Computed values

transition-state theory on HSE06-D3(BJ)//r2SCAN+rVV10 run on a-Al₂O₃ slab with 7.2 surface OH per nm², reaction O-H* + MoCl5 → O-MoCl4* + HCl at a full inhibitor layer of phenol (bound by phenol + OH* → C6H5O* + H2O; 3.6 per nm²), less one molecule per cell,, 1.11 nm² slab cell, gas phase at 10 Pa (remark: not checked against measurements; one patch of a glass that a learned potential made; the slab has a lower form; with estimated vibrations) finished: lg(r_net / s⁻¹) per site, competing pathways excluded, T = 250 °C = 2.2, lg(r_net / s⁻¹) per site, competing pathways excluded, T = 400 °C = 2.4, lg(r_net / s⁻¹) per site, competing pathways excluded, T = 550 °C = 1.9
transition-state theory on r2SCAN+rVV10 run on a-SiO₂ slab with 4.1 surface OH per nm², reaction triazole → C2H2N3* + H* (by N-H scission, opening one of the surface's Si-O bonds; triazole = 1,2,4-triazole), 1.45 nm² slab cell, gas phase at 10 Pa (remark: this method missed its lab check on sticking probabilities; one patch of a glass that a learned potential made; the product can fall back, so it assumes a further step that takes 1 s; the slab has a lower form; with estimated vibrations) finished: lg(r_net / s⁻¹) per site, competing pathways excluded, T = 150 °C = -15.2, lg(r_net / s⁻¹) per site, competing pathways excluded, T = 250 °C = -14.3, lg(r_net / s⁻¹) per site, competing pathways excluded, T = 350 °C = -14.4, lg(r_net / s⁻¹) per site, competing pathways excluded, T = 450 °C = -14.5
transition-state theory on optB88-vdW//r2SCAN+rVV10 run on amorphous Si3N4 with 4.3 NH2 and 4.3 NH per nm², reaction NH2* + Hacac → acac* + NH3 (Hacac = acetylacetone (enol)), 1.16 nm² cell, gas at 10 Pa (remark: r2SCAN+rVV10 missed its lab check on sticking probabilities; a higher saddle may lie on the way; an upper limit; its edge-sharing tetrahedra may be unusually reactive; one patch of a glass that a learned potential made; the slab has a lower form) finished: lg(r_net / s⁻¹) per site, competing pathways excluded, T = 150 °C = -2.7, lg(r_net / s⁻¹) per site, competing pathways excluded, T = 250 °C = -2.5, lg(r_net / s⁻¹) per site, competing pathways excluded, T = 350 °C = -2.4, lg(r_net / s⁻¹) per site, competing pathways excluded, T = 450 °C = -2.2
transition-state theory on rev-vdW-DF2//r2SCAN+rVV10 run on bare Ru(0001) slab, reaction Ru(EtCp)2 → C14H17Ru* + H* (by C-H scission; Ru(EtCp)2 = bis(ethylcyclopentadienyl)ruthenium), 1.01 nm² slab cell, gas phase at 10 Pa (remark: this method missed its lab check on sticking probabilities; a higher saddle may lie on the way; assumes that the H is carried off; crowded by its periodic images; the adsorbed molecule has a nearly broken bond) finished: lg(r_net / s⁻¹) per site, competing pathways excluded, T = 150 °C = 4.2, lg(r_net / s⁻¹) per site, competing pathways excluded, T = 250 °C = 4.1, lg(r_net / s⁻¹) per site, competing pathways excluded, T = 350 °C = 4.1, lg(r_net / s⁻¹) per site, competing pathways excluded, T = 450 °C = 4.1
transition-state theory on optB88-vdW//r2SCAN+rVV10 run on bare W(110) slab, reaction [C5H14NSi]* + Mo(NMe2)4 → NMe2* + [C5H14NSi]Mo(NMe2)3* (Mo(NMe2)4 = tetrakis(dimethylamido)molybdenum) at a full inhibitor layer of (dimethylamino)trimethylsilane (bound by SiMe3(NMe2) → SiC5H14N* + ½ H2; 2.0 per nm²), 1.48 nm² slab cell, gas phase at 10 Pa (remark: not checked against measurements; with estimated vibrations) finished: lg(r_net / s⁻¹) per site, competing pathways excluded, T = 150 °C = -29.4, lg(r_net / s⁻¹) per site, competing pathways excluded, T = 250 °C = -25.0, lg(r_net / s⁻¹) per site, competing pathways excluded, T = 350 °C = -21.9
transition-state theory on HSE06-D3(BJ)//r2SCAN+rVV10 run on amorphous HfO2 with 6.7 OH per nm², reaction O-H* + Mo(C6H6)2 → O-Mo(C6H6)(C6H6·H)*, 1.19 nm² cell, gas at 10 Pa (remark: r2SCAN+rVV10 missed its lab check on sticking probabilities; a lower path may exist; a structure isn't fully relaxed; one patch of a glass that a learned potential made; the product can fall back, so it assumes a further step that takes 1 s; with estimated vibrations) finished: lg(r_net / s⁻¹) per site, competing pathways excluded, T = 150 °C = -16.0, lg(r_net / s⁻¹) per site, competing pathways excluded, T = 250 °C = -13.4, lg(r_net / s⁻¹) per site, competing pathways excluded, T = 350 °C = -13.1, lg(r_net / s⁻¹) per site, competing pathways excluded, T = 450 °C = -13.1